Compound  Symmetry  Case  Functional  Magnetic moment per atom [Bohr magnetons per atom]
Fe$_{3}$RuZn$_{2}$Ge$_{2}$  I4mm  -  DFT-PBEsol  0.35
WV$_{2}$MoO$_{10}$  P$\bar{4}$  -  hybrid DFT (HSE06)  0.14
Heusler VCo$_{2}$Al  -  (110) slab, 6.0 Å slab  DFT-PBEsol  0.02
Cu3Au-type MnPt$_{3}$  -  (111) slab, 11.3 Å slab  DFT-PBE  1.13